With SOGGA11, we obtain for a neutral selenium-site vacancy (V_Se) in Ag₃SeF₂ (Immm, #71) (30-atom cell, from the pure elements) (remark: doubtful: it includes the strain energy of another functional's geometry) a formation enthalpy of 0.04 eV.
Calculations on a thin (110)-oriented layer of SrZrPt₂ (about 10 Å thick (on the ordered crystal's own axes), with Ca for the outermost Sr) with HSE06 yield an electron work function of 3.30 eV.
Calculations on a 2D form of cadmium dichloride (CdCl₂) (R-3m, #166) (5 layers) with LDA yield an energy of cleavage of 0.22 J/m².
With optB86b-vdW, we obtain for Au₂Cu₃InSn₆ (R-3, #148) a D(E) averaged from about 0.4 eV below to about 0.4 eV above E_F of 0.389 states/eV per atom.
With r²SCAN+D3(BJ)-ATM, we obtain for a nitrogen-for-selenium substitution (N_Se) (site 4 of 5) in a sheet of Pt₄S₃Se₅ (10% N) (remark: doubtful) an electron work function of 5.33 eV.
With HSE06, we obtain for InCu₂Ga (P4/mmm, #123) a calculated E_gap of 0.00 eV.
With MS1, we obtain for an Y₂NiZn(110) slab (Fm-3m, #225) (12.1 Å film) (remark: doubtful: it includes the strain energy of another functional's geometry) a surface energy γ of 1.10 J/m².
With PBEsol, we obtain for Ir₂PtAl₃ (P4/mmm, #123) a C33 of 274.7 GPa, a C44 of 107.0 GPa, a ν_H of 0.309, an aggregate compressional wave velocity V_P of 5.211 km/s, a speed of sound (shear waves, polycrystal) of 2.737 km/s and an elastic-constant Debye temperature T_D of 380.4 K.
With LDA, we obtain for a neutral Sb-on-Ga antisite (site 1 of 2) in InGaSb2 (R3m) (32-atom cell) a D(E) averaged from about 0.4 eV below to about 0.4 eV above E_F of 0.154 states/eV per atom.
Calculations on Rb₄SeTe (R-3m, #166) with r²SCAN yield a lattice parameter a of 5.874 Å, a c lattice constant of 28.77 Å, a density of 3.178 g/cm³, a mean nearest-neighbour distance of 3.529 Å and an average distance between Se and its 8 nearest neighbours of 3.537 Å.
Calculations on a Ta₄Nb₃(0001) slab (R-3m, #166) (13.2 Å film) with HSE06 yield a D(E) averaged from about 0.2 eV below to about 0.2 eV above E_F of 0.945 states/eV per atom.
Calculations on a cadmium-for-indium substitution (Cd_In) in LaZn₂In (Pmma, #51) (1 in 8) with BEEF-vdW yield a D(E) averaged from about 0.4 eV below to about 0.4 eV above E_F of 0.527 states/eV per atom.
With HSE06, we obtain for a thin (001)-oriented layer of Mg₆Pt₅Ag (about 14 Å thick ({101} on the underlying tetragonal axes), with In for the outermost Mg) a calculated E_gap of 0.00 eV.
Calculations on a Ba₄AgGe(001) slab (C2/c, #15) (6.2 Å film) with rev-vdW-DF2 yield an electron work function of 2.49 eV.
With PBEsol+DMFT, we obtain for full-Heusler FeCo₂Ga a max. long-lived d moment (PM state) of 2.581 μB and a largest instantaneous d-electron local moment of 2.786 μB.
Calculations on MgHg2ZnS4 (R3m) with HSE06 yield a cell volume per atom of 23.6 Å^3/atom.
With MACE-MPA-0 (machine-learned potential), we obtain for Pd₃CuGa₂ (Ibam, #72) a cell volume per atom of 15.2 Å^3/atom.
With PBEsol, we obtain for a TaNiB(001) slab (Cmcm, #63) (9.1 Å film) an electron work function of 4.51 eV.
With HSE03, we obtain for Hf substituting for Ni in L12 Ni3Fe (Pm-3m) (1 in 24) a D(E) averaged from about 0.4 eV below to about 0.4 eV above E_F of 0.310 states/eV per atom, a spin polarization around the Fermi energy of -21.60 % and a largest local magnetic moment (spin contribution) of 3.469 μB.
Calculations on a neutral Ba interstitial in BaSrZn2 (P4/mmm) (32-atom cell) with r²SCAN yield a D(E) averaged from about 0.4 eV below to about 0.4 eV above E_F of 0.733 states/eV per atom.
With r²SCAN, we obtain for a silver-for-indium substitution (Ag_In) in NaCl-type indium(II) telluride (1 in 16) a D(E) averaged from about 0.4 eV below to about 0.4 eV above E_F of 0.393 states/eV per atom.
Calculations on Ta₂Re₅ (C2/m, #12) with BEEF-vdW yield a D(E) averaged from about 0.4 eV below to about 0.4 eV above E_F of 0.726 states/eV per atom.
Calculations on a LiFeSn₂O₆(001) slab (C2/c, #15) (5.5 Å film) with LDA+U (remark: not the ground state) yield a largest local magnetic moment (spin contribution) of 4.142 μB.
Calculations on the (110) surface of TiTa8 (I4/mmm) (13.9 Å film) with r²SCAN yield a mean nearest-neighbour distance of 2.783 Å, a height difference between the highest and lowest nuclei in the film of 11.46 Å and a min. internuclear distance of 2.753 Å.
With PBEsol, we obtain for a Sr₂CoOsO₆(100) slab (I4/m, #87) (5.5 Å film) (remark: doubtful) a magnetic moment per atom of 0.10 μ_B/atom.
As measured, YScO3 (phase not stated) has a band gap of 5.8 eV (film, co-sputtered on Ge). Calculations on yttrium orthoscandate (YScO₃) (Imma, #74) with PBEsol yield a calculated maximum bandgap in the neighbourhood of the Fermi energy of 3.574 eV and a calculated occupied-unoccupied gap of 3.574 eV.
Calculations on neutral antisite sulfur on the molybdenum sublattice (S_Mo) (site 2 of 2) in VMo₂NbS₈ (Cm, #8) (24-atom cell) with r²SCAN+D3(BJ) yield an average outward displacement of the defect's nearest neighbors of 0.075 Å and a largest atomic shift in the host crystal of 0.192 Å.
Calculations on BaAuZn2Ge (I4mm) with LDA yield a D(E) averaged from about 0.4 eV below to about 0.4 eV above E_F of 0.384 states/eV per atom.
With r²SCAN, we obtain for a Sr₂La₄Sn₃O₂(101) slab (I4/mmm, #139) (14.5 Å film) a surface energy γ of 0.77 J/m².
Calculations on Pd₂Ge (I4/mmm, #139) with PBEsol yield a D(E) averaged from about 0.4 eV below to about 0.4 eV above E_F of 0.353 states/eV per atom.
With PBEsol, we obtain for an arsenic-for-tungsten substitution (As_W) in nickel tungsten oxide (NiWO₄) (P2/c, #13) (25% As) (remark: not the ground state) a net spin magnetic moment per cell of 7 μB and a largest local magnetic moment (spin contribution) of 1.461 μB.
With HSE06, we obtain for a neutral indium-site vacancy (V_In) (next to 1 In, 2 S and 1 Se) in In₃GaSeS₃ (Pm, #6) (32-atom cell) a calculated maximum bandgap in the neighbourhood of the Fermi energy of 1.093 eV, a calculated occupied-unoccupied gap of 1.093 eV, a net spin magnetic moment per cell of 1 μB and a largest local magnetic moment (spin contribution) of 0.539 μB.